Calculated properties

[TASK on r²SCAN+rVV10 geometries] a shorted capacitor of polar (Pca21) Hf0.5Zr0.5O2 (001) between Ti-ended TiN(111) electrodes, 8 cation planes thick, ordered alloy, rock-salt TiN strained to fit the film, abrupt single-domain model, polarization counted from cubic fluorite, with 1/6 O removed for each outermost cation at its top interface, polarized away from the top interface (remark: not checked against measurements; the film became distorted at an interface): out-of-plane electric field in the film (negative if it opposes the polarization) = -3.5 MV/cm
[TASK on r²SCAN+rVV10 geometries] Pca2_1 Hf0.5Zr0.5O2(001) ferroelectric capacitor with Ta(001) electrodes under short-circuit boundary conditions, 8-cation-layer monodomain ordered-alloy film, abrupt interfaces, body-centered cubic tantalum strained to match, cubic fluorite as the polarization reference (remark: not checked against measurements): out-of-plane electric field in the film (negative if it opposes the polarization) = -2.0 MV/cm
[r²SCAN+rVV10] short-circuited W(110)/Hf0.5Zr0.5O2(001)/W(110) capacitor with a polar Pca2_1 film, 8 cation planes thick, ordered alloy, bcc W strained to fit the film, abrupt single-domain model, polarization relative to cubic fluorite, Mo replacing the metal in the top electrode's first plane, P pointing away from the top interface (remark: not checked against measurements): out-of-plane electric field in the film (negative if it opposes the polarization) = 2.3 MV/cm
[LDA on r²SCAN+rVV10 geometries] short-circuited Mo(110)/Hf0.5Zr0.5O2(001)/Mo(110) capacitor with a polar Pca2_1 film, bcc molybdenum constrained to the film's in-plane cell, ordered alloy 8 cationic layers thick, one domain, sharp interfaces, 1/6 surplus oxygen per outer-layer cation on the top-electrode side, polarization defined against cubic fluorite and pointing to that side (remark: not checked against measurements): out-of-plane electric field in the film (negative if it opposes the polarization) = 0.3 MV/cm
[PBEsol on r²SCAN+rVV10 geometries] (100) slab of the tetragonal P42/nmc polymorph of Hf0.5Zr0.5O2 between short-circuited Ru(0001) capacitor plates, 8 cation planes thick, ordered alloy, clamped to the polar phase's lattice, pseudocubic indices, fourfold axis in the plane along the polar phase's long axis, hcp Ru strained to fit the film, abrupt single-domain model (remark: not checked against measurements; the electrode is strained by up to 5.9%): out-of-plane electric field in the film (magnitude) = 0.4 MV/cm
[RPBE on r²SCAN+rVV10 geometries] a shorted capacitor of polar (Pca21) HfO2 (111) between Ru(0001) electrodes, 6 cation planes thick, hcp Ru strained to fit the film, abrupt single-domain model, polarization counted from cubic fluorite, with 1/2 O added for each outermost cation at its top interface, polarized toward the top interface (remark: not checked against measurements): out-of-plane electric field in the film (negative if it opposes the polarization) = 3.6 MV/cm
[LDA on r²SCAN+rVV10 geometries] wurtzite-phase Al0.67Sc0.33N(0001) layer between two palladium (110) contacts held at the same potential, film: 8 cation layers, single domain, alloy ordering: zigzag minority-cation chains, electrodes: FCC Pd strained to film, interfaces: abrupt (remark: not checked against measurements; the electrode is strained by up to 5.6%; an electrode reconstructed): out-of-plane electric field in the film (negative if it opposes the polarization) = -4.1 MV/cm
[TASK on r²SCAN+rVV10 geometries] a shorted capacitor of polar (Pca21) Hf0.5Zr0.5O2 (001) between O-ended RuO2(100) electrodes, 8 cation planes thick, ordered alloy, rutile RuO2 strained to fit the film, abrupt single-domain model, polarization counted from cubic fluorite, with 1/2 O removed and 1/2 F added for each outermost cation at its top interface, polarized toward the top interface (remark: not checked against measurements; an electrode reconstructed): out-of-plane electric field in the film (negative if it opposes the polarization) = -8.7 MV/cm